At the HSE06-D3(BJ)//r2SCAN+rVV10 level, the etch step (*O)SiF3 + CF4(g) → *OCF3 + SiF4(g) (CF4 breaking the last Si-O back bond; once the site has reacted with 2 HF) on α-cristobalite SiO2(101) surface with 4.9 single silanols/nm² (simulation cell of 1.63 nm²) shows a computed electronic gap of the starting thin slab model, counting surface states of 7.73 eV, a slab valence band maximum (VBM) including surface states, relative to vacuum, before reaction of -9.20 eV, an E_LUMO (slab, before reaction, vs. vacuum) of -1.47 eV, a computed energy gap Eg of the thin slab with its surface states at the transition state of 3.37 eV, a computed electronic gap of the thin product slab (surface states included, no gas-phase products present) of 7.70 eV and a vacuum-referenced energy of the slab's highest occupied state after reaction and desorption of any volatile product of -9.03 eV. According to r2SCAN+rVV10, the etch step (*Si)GeF3 → *SiF + GeF2(g) (GeF2 leaving) on (111)-oriented silicon in which every top surface atom carries one H atom (simulation cell of 1.15 nm²) (remark: its k-points omit Γ, so the gap may be too wide) has a computed electronic gap of the starting thin slab model, counting surface states of 1.43 eV. At the r2SCAN+rVV10 level, the reaction Si2Cl6 → SiCl3* + SiCl3* (dissociative adsorption; SiCl3 = trichlorosilyl) on bare β-Si3N4(0001) (in-plane supercell area of 1.50 nm²) shows a computed E_gap (thin slab, incl. surface states, before reaction) of 2.87 eV and a computed band gap Eg of the thin slab with surface states at the transition-state geometry of 0.48 eV.